Simulation summary

Within HSE06, Np2Te5 (P4_2/nmc, No. 137) (under uniaxial strain of +1.5% in the [110] direction, other dimensions fixed) is found to have a magnetic moment of 0.99 μB per atom.